Simulation summary

With r2SCAN, we obtain for Rb3InH6 in Cmc21 an average electron effective mass of 0.73 m0. Calculations on Ba(OH)Cl·4H$_{2}$O in P$\bar{1}$ with r2SCAN+rVV10 yield an average electron effective mass of 0.53 m0. Calculations on YbRb$_{2}$I$_{4}$ in I4/mmm with r2SCAN+rVV10 yield an average electron effective mass of 0.48 m0. Calculations on VInCdCl$_{6}$ in C2 with r2SCAN+U+rVV10 yield an average electron effective mass of 2.00 m0.